First-principles data

r2SCAN+rVV10 gives a surface Si atom (bonded to 3 Ge, and to Br of the adsorbate; 0.5 Å below the adsorbate-free surface's top heavy atom) beside reacted HBr (split into Br (on Si) and H (on Ge)) on buckled-dimer Si0.5Ge0.5(100)p(2×2) surface without adsorbates (coverage 0.82 per nm²) (remark: one random arrangement of the alloy; other products may be lower) a smallest bond length d(Si–Ge) of 2.39 Å, a length of the longest silicon–germanium bond of 2.45 Å and a bond length between surface Si and adsorbate Br of 2.25 Å.